Calculated properties

gas-phase reaction GeH3I → GeH2I + H | a collision-limit estimate on ωB97M(2)//PBE0-D3(BJ) (remark: not checked against measurements) | log10 of an upper bound on the high-pressure rate constant in s⁻¹ at 200 °C -20.6 | log10 of an upper bound on the high-pressure rate constant in s⁻¹ at 300 °C -14.0 | log10 of an upper bound on the high-pressure rate constant in s⁻¹ at 400 °C -9.4
gas-phase reaction Y(NHMe)3 → Y(NHMe)2 + NHMe | a collision-limit estimate on ωB97M-V//PBE0-D3(BJ) (remark: not checked against measurements) | log10 of an upper bound on the high-pressure rate constant in s⁻¹ at 200 °C -22.4 | log10 of an upper bound on the high-pressure rate constant in s⁻¹ at 300 °C -15.2 | log10 of an upper bound on the high-pressure rate constant in s⁻¹ at 400 °C -10.1
gas-phase reaction SiMe3(NHMe) → SiMe3 + NHMe | a collision-limit estimate on ωB97M(2)//PBE0-D3(BJ) (remark: not checked against measurements) | log10 of an upper bound on the high-pressure rate constant in s⁻¹ at 200 °C -28.6 | log10 of an upper bound on the high-pressure rate constant in s⁻¹ at 300 °C -20.4 | log10 of an upper bound on the high-pressure rate constant in s⁻¹ at 400 °C -14.6
gas-phase reaction GeMe3(OSiH3) → GeMe3 + OSiH3 | a collision-limit estimate on PBE0-D3(BJ) (remark: not checked against measurements) | log10 of an upper bound on the high-pressure rate constant in s⁻¹ at 200 °C -31.3 | log10 of an upper bound on the high-pressure rate constant in s⁻¹ at 300 °C -22.6 | log10 of an upper bound on the high-pressure rate constant in s⁻¹ at 400 °C -16.5
gas-phase reaction SiPhCl3 → SiCl3 + Ph | a collision-limit estimate on CCSD(T)//PBE0-D3(BJ) (remark: not checked against measurements) | log10 of an upper bound on the high-pressure rate constant in s⁻¹ at 200 °C -28.1 | log10 of an upper bound on the high-pressure rate constant in s⁻¹ at 300 °C -19.8 | log10 of an upper bound on the high-pressure rate constant in s⁻¹ at 400 °C -14.0
the gas-phase reaction AuCl(N2) → AuCl + N2 | a collision-limit estimate on CCSD(T)//PBE0-D3(BJ) (remark: not checked against measurements) | log10 of an upper bound on the high-pressure rate constant in s⁻¹ at 200 °C 5.6 | log10 of an upper bound on the high-pressure rate constant in s⁻¹ at 300 °C 7.7 | log10 of an upper bound on the high-pressure rate constant in s⁻¹ at 400 °C 9.1
the gas-phase reaction Y(dmap)3 → Y(dmap)2 + dmap, dmap: 1-dimethylamino-2-propoxo | a collision-limit estimate on ωB97M-V//PBE0-D3(BJ) (remark: not checked against measurements; the functionals disagree widely) | log10 of an upper bound on the high-pressure rate constant in s⁻¹ at 200 °C -39.6 | log10 of an upper bound on the high-pressure rate constant in s⁻¹ at 300 °C -29.0 | log10 of an upper bound on the high-pressure rate constant in s⁻¹ at 400 °C -21.4
gas-phase reaction Zr(NHtBu)4 → Zr(NHtBu)3 + NHtBu | a collision-limit estimate on ωB97M-V//PBE0-D3(BJ) (remark: not checked against measurements) | log10 of an upper bound on the high-pressure rate constant in s⁻¹ at 200 °C -23.2 | log10 of an upper bound on the high-pressure rate constant in s⁻¹ at 300 °C -15.5 | log10 of an upper bound on the high-pressure rate constant in s⁻¹ at 400 °C -10.1